Relaxed structures from a DFT study of P on Ge's site next to Sn on Ge's site in Ge (Fd-3m); at the measured lattice

They can include metastable forms, forms that only their symmetry keeps from distorting, and reference structures, such as a clean host or a free molecule. Many lattices were held, and may come from another functional. Learned potentials proposed many of the starting structures, and made any amorphous part.

A supercell with the defect (62 Ge, 1 P and 1 Sn atoms, charge +1), relaxed in r2SCAN:
64
Lattice="-11.3141 0.0001 0 -0.0001 11.3155 0 0 0 -11.3156" pbc="T T T"
Ge -10.597 0.683 -10.605
Ge -4.979 0.702 -10.584
Ge -7.787 3.524 -10.602
Ge -2.13 3.563 -10.579
Ge -10.607 6.347 -10.603
Ge -4.946 6.37 -10.602
Ge -7.766 9.187 -10.602
Ge -2.098 9.184 -10.597
Ge -6.374 2.121 -9.181
Ge -0.73 2.106 -9.202
Ge -9.187 4.946 -9.191
Ge -3.54 4.964 -9.177
Ge -6.36 7.775 -9.189
Ge -0.683 7.769 -9.183
Ge -9.189 10.581 -9.188
Ge -3.525 10.628 -9.196
Ge -7.791 0.711 -7.794
Ge -2.121 0.703 -7.763
Ge -10.606 3.525 -7.794
Ge -4.953 3.533 -7.775
Ge -7.777 6.359 -7.775
Ge -2.126 6.368 -7.783
Ge -10.607 9.188 -7.762
Ge -4.946 9.187 -7.785
Ge -9.174 2.132 -6.385
Ge -3.535 2.123 -6.363
Ge -6.359 4.951 -6.365
Ge -0.698 4.965 -6.38
Ge -9.187 7.776 -6.36
Ge -3.54 7.763 -6.378
Ge -6.381 10.612 -6.382
Ge -0.706 10.607 -6.357
Ge -10.576 0.716 -4.986
Ge -4.967 0.705 -4.969
Ge -7.774 3.54 -4.955
Ge -2.122 3.556 -4.971
Ge -2.13 9.165 -4.978
Ge -10.605 6.379 -4.94
Ge -4.953 6.36 -4.948
Ge -7.786 9.187 -4.939
Ge -0.604 2.203 -3.617
Ge -3.605 10.515 -3.601
Ge -6.356 2.129 -3.543
Ge -3.534 4.95 -3.536
Ge -9.174 4.971 -3.546
Ge -6.374 7.767 -3.535
Ge -0.73 7.788 -3.52
Ge -9.193 10.635 -3.53
Ge -7.761 0.712 -2.127
Sn -2.107 0.709 -2.124
Ge -10.576 3.571 -2.13
Ge -4.967 3.555 -2.119
Ge -2.121 6.349 -2.117
Ge -7.791 6.379 -2.126
Ge -10.596 9.19 -2.098
Ge -4.979 9.169 -2.117
Ge -9.193 2.115 -0.734
Ge -0.706 4.942 -0.705
Ge -6.381 4.968 -0.71
Ge -9.189 7.774 -0.68
Ge -3.524 7.783 -0.726
Ge -6.365 10.607 -0.706
Ge -3.605 2.186 -0.614
P -0.641 10.533 -0.632

A supercell with the defect (62 Ge, 1 P and 1 Sn atoms, charge +1), relaxed in HSE06:
64
Lattice="-11.3141 0.0001 0 -0.0001 11.3155 0 0 0 -11.3156" pbc="T T T"
Ge -10.601 0.684 -10.606
Ge -4.979 0.702 -10.586
Ge -7.786 3.526 -10.6
Ge -2.126 3.563 -10.581
Ge -10.608 6.351 -10.604
Ge -4.946 6.369 -10.601
Ge -7.769 9.189 -10.603
Ge -2.101 9.187 -10.601
Ge -6.372 2.122 -9.182
Ge -0.727 2.11 -9.2
Ge -9.189 4.949 -9.192
Ge -3.537 4.963 -9.179
Ge -6.361 7.777 -9.191
Ge -0.685 7.772 -9.187
Ge -9.189 10.585 -9.189
Ge -3.527 10.628 -9.197
Ge -7.788 0.71 -7.79
Ge -2.123 0.705 -7.767
Ge -10.604 3.527 -7.79
Ge -4.952 3.535 -7.775
Ge -7.778 6.361 -7.776
Ge -2.125 6.368 -7.782
Ge -10.607 9.189 -7.766
Ge -4.946 9.186 -7.783
Ge -9.175 2.129 -6.382
Ge -3.535 2.123 -6.364
Ge -6.361 4.951 -6.366
Ge -0.701 4.961 -6.376
Ge -9.189 7.778 -6.363
Ge -3.537 7.765 -6.377
Ge -6.376 10.611 -6.378
Ge -0.707 10.608 -6.362
Ge -10.579 0.711 -4.985
Ge -4.964 0.706 -4.965
Ge -7.775 3.538 -4.952
Ge -2.122 3.55 -4.964
Ge -2.126 9.167 -4.978
Ge -10.604 6.375 -4.942
Ge -4.952 6.36 -4.949
Ge -7.785 9.185 -4.94
Ge -0.603 2.197 -3.612
Ge -3.601 10.517 -3.599
Ge -6.358 2.126 -3.54
Ge -3.535 4.95 -3.537
Ge -9.175 4.968 -3.543
Ge -6.372 7.767 -3.536
Ge -0.727 7.786 -3.525
Ge -9.194 10.632 -3.532
Ge -7.767 0.71 -2.125
Sn -2.105 0.705 -2.119
Ge -4.963 3.55 -2.12
Ge -10.579 3.57 -2.125
Ge -7.788 6.375 -2.125
Ge -2.123 6.353 -2.119
Ge -10.601 9.191 -2.099
Ge -4.979 9.171 -2.117
Ge -9.194 2.117 -0.731
Ge -0.707 4.948 -0.707
Ge -6.376 4.963 -0.71
Ge -9.189 7.775 -0.684
Ge -3.527 7.784 -0.726
Ge -6.366 10.609 -0.708
Ge -3.601 2.185 -0.615
P -0.642 10.534 -0.633

A supercell with the defect (62 Ge, 1 P and 1 Sn atoms, charge +1), relaxed in PBEsol:
64
Lattice="-11.3141 0.0001 0 -0.0001 11.3155 0 0 0 -11.3156" pbc="T T T"
Ge -10.6 0.684 -10.606
Ge -4.979 0.7 -10.586
Ge -7.786 3.525 -10.6
Ge -2.127 3.563 -10.58
Ge -10.608 6.35 -10.604
Ge -4.947 6.368 -10.601
Ge -7.769 9.188 -10.603
Ge -2.102 9.186 -10.6
Ge -6.371 2.121 -9.182
Ge -0.728 2.109 -9.2
Ge -9.189 4.949 -9.192
Ge -3.538 4.963 -9.178
Ge -6.361 7.777 -9.191
Ge -0.685 7.771 -9.185
Ge -9.19 10.585 -9.189
Ge -3.527 10.628 -9.196
Ge -7.789 0.711 -7.792
Ge -2.123 0.704 -7.766
Ge -10.604 3.527 -7.791
Ge -4.952 3.534 -7.775
Ge -7.778 6.361 -7.776
Ge -2.125 6.367 -7.781
Ge -10.608 9.189 -7.765
Ge -4.947 9.186 -7.783
Ge -9.175 2.13 -6.384
Ge -3.535 2.123 -6.364
Ge -6.36 4.951 -6.366
Ge -0.699 4.962 -6.376
Ge -9.188 7.778 -6.363
Ge -3.538 7.764 -6.377
Ge -6.378 10.613 -6.379
Ge -0.707 10.608 -6.36
Ge -10.577 0.712 -4.987
Ge -4.964 0.706 -4.966
Ge -7.775 3.539 -4.953
Ge -2.123 3.551 -4.966
Ge -2.127 9.165 -4.978
Ge -10.604 6.376 -4.941
Ge -4.953 6.36 -4.949
Ge -7.785 9.184 -4.94
Ge -0.6 2.201 -3.615
Ge -3.603 10.516 -3.6
Ge -6.357 2.128 -3.541
Ge -3.535 4.95 -3.537
Ge -9.174 4.97 -3.544
Ge -6.371 7.767 -3.535
Ge -0.727 7.786 -3.523
Ge -9.193 10.632 -3.533
Ge -7.765 0.711 -2.126
Sn -2.105 0.707 -2.121
Ge -10.577 3.572 -2.126
Ge -4.964 3.551 -2.121
Ge -7.789 6.377 -2.126
Ge -2.122 6.351 -2.119
Ge -10.599 9.191 -2.1
Ge -4.979 9.171 -2.115
Ge -9.193 2.118 -0.731
Ge -0.707 4.946 -0.706
Ge -6.378 4.964 -0.711
Ge -9.19 7.775 -0.683
Ge -3.527 7.783 -0.726
Ge -6.367 10.609 -0.708
Ge -3.603 2.186 -0.614
P -0.643 10.532 -0.631

A supercell with the defect (62 Ge, 1 P and 1 Sn atoms, charge +1), relaxed in RPBE:
64
Lattice="-11.3141 0.0001 0 -0.0001 11.3155 0 0 0 -11.3156" pbc="T T T"
Ge -10.601 0.684 -10.608
Ge -4.98 0.7 -10.586
Ge -7.786 3.525 -10.601
Ge -2.126 3.564 -10.58
Ge -10.608 6.35 -10.605
Ge -4.946 6.369 -10.602
Ge -7.768 9.188 -10.603
Ge -2.101 9.188 -10.601
Ge -6.371 2.121 -9.182
Ge -0.727 2.108 -9.201
Ge -9.189 4.949 -9.192
Ge -3.538 4.963 -9.178
Ge -6.361 7.777 -9.191
Ge -0.685 7.772 -9.186
Ge -9.19 10.584 -9.19
Ge -3.527 10.627 -9.197
Ge -7.789 0.71 -7.792
Ge -2.122 0.704 -7.766
Ge -10.605 3.526 -7.792
Ge -4.952 3.534 -7.775
Ge -7.778 6.361 -7.776
Ge -2.124 6.368 -7.782
Ge -10.608 9.19 -7.765
Ge -4.946 9.187 -7.783
Ge -9.174 2.13 -6.384
Ge -3.535 2.122 -6.363
Ge -6.36 4.951 -6.365
Ge -0.699 4.962 -6.376
Ge -9.188 7.777 -6.363
Ge -3.538 7.764 -6.377
Ge -6.378 10.612 -6.379
Ge -0.708 10.607 -6.36
Ge -10.577 0.711 -4.988
Ge -4.964 0.706 -4.966
Ge -7.775 3.538 -4.953
Ge -2.123 3.551 -4.966
Ge -2.126 9.165 -4.978
Ge -10.605 6.376 -4.941
Ge -4.952 6.36 -4.948
Ge -7.785 9.186 -4.94
Ge -0.6 2.201 -3.615
Ge -3.603 10.515 -3.6
Ge -6.357 2.127 -3.541
Ge -3.535 4.95 -3.536
Ge -9.174 4.97 -3.544
Ge -6.371 7.767 -3.535
Ge -0.727 7.787 -3.522
Ge -9.194 10.632 -3.532
Ge -7.765 0.711 -2.126
Sn -2.104 0.707 -2.121
Ge -10.577 3.573 -2.125
Ge -4.964 3.551 -2.121
Ge -7.789 6.378 -2.125
Ge -2.122 6.352 -2.119
Ge -10.601 9.193 -2.099
Ge -4.979 9.171 -2.114
Ge -9.194 2.117 -0.731
Ge -0.708 4.946 -0.706
Ge -6.378 4.964 -0.71
Ge -9.19 7.776 -0.682
Ge -3.526 7.783 -0.725
Ge -6.368 10.609 -0.708
Ge -3.603 2.186 -0.613
P -0.643 10.533 -0.631
